First-principles data

CdSb2O6 (P-31m)
functional: HSE
volume per atom: 12.9 A^3/atom

Si2TeS2 (Cc)
functional: r²SCAN+rVV10
lattice thermal conductivity along the most conductive direction at room temperature (BTE, r2SCAN): 1.22 W m-1 K-1

Sr3Co(CN)3 (P63/m)
functional: r²SCAN
κ_ph,a (300 K, r2SCAN BTE): 1.81 W m-1 K-1
r2SCAN lattice thermal conductivity κ_L in the b direction at room temperature from the phonon Boltzmann equation: 1.81 W m-1 K-1
κ_L along c at room temperature (r2SCAN-BTE): 3.26 W m-1 K-1
mean free path above which phonons carry half of the heat at room temperature (Boltzmann transport, r²SCAN): 25.3 nm
isotope-pure κ_ph at room temperature, averaged over directions (BTE, r2SCAN): 2.30 W m-1 K-1
proportion of heat-carrying phonon scattering due to four-phonon interactions in an r2SCAN BTE calculation at room temperature: 28.0 %

HoMn2 (P63/mmc)
functional: r²SCAN
D_calc: 7.73 g/cm3
energy above the lowest-energy combination of other phases: 11 meV atom⁻¹
electronic density of states at the Fermi level N(E_F): 0.77 per eV per atom

AgMg2AlTe4 (I-4)
functional: HSE
theoretical band gap: 2.51 eV

Zr2PtSi2 (Immm), (110) slab
functional: r²SCAN
work function Φ: 4.72 eV

Zr4AlN2 (Cmcm)
functional: isotropic Eliashberg theory in r²SCAN
superconducting T_c within the isotropic approximation to Eliashberg theory: 0.4 K

PbSi3 (P-4m2), (110) slab
functional: r²SCAN
work function Φ: 4.43 eV

BaAg2Zn3 (P6/mmm)
functional: r²SCAN
volume per atom: 21.1 A^3/atom

LaAgOTe (P4/nmm)
functional: Boltzmann equation in r²SCAN
off-diagonal share of the lattice thermal conductivity at room temperature from r2SCAN Boltzmann transport: 9.92 %
κ_L anisotropy (max/min) at room temperature from the r²SCAN phonon BTE: 2.58
r2SCAN BTE phonon thermal conductivity κ_ph in the direction of poorest heat conduction at room temperature: 0.67 W m-1 K-1
mean phonon Γ/ω (r2SCAN, 300 K): 7.2 %
average κ_L at room temperature (BTE, r2SCAN): 1.37 W m-1 K-1

Mg2SnSiP4 (I-4)
functional: r²SCAN
lattice thermal conductivity along the most conductive direction at room temperature (BTE, r2SCAN): 17.06 W m-1 K-1

BaTe3 (P-421m), wavelength: 980, thickness: 1500, diameter: 20, bias: 2, gap: HSE06, bands: hse06, hole mobility: 40
functional: a device simulation on DFT inputs
remark: with an input set by hand
hole mobility in the photodiode: 40.0 cm²/(V s)

Sc3MgRu2 (P4/mmm)
functional: r²SCAN
net magnetization: 0.00 Bohr magnetons per atom

NaLaScSbO6 (Pc)
functional: HSE
net magnetization: 0.00 Bohr magnetons per atom

Y2Ge (Cmcm)
functional: r²SCAN
formation energy from the elements: -0.75 eV atom⁻¹

CuSi2P3 (Cc)
functional: r²SCAN
lattice thermal conductivity along the most conductive direction at room temperature (BTE, r2SCAN): 26.50 W m-1 K-1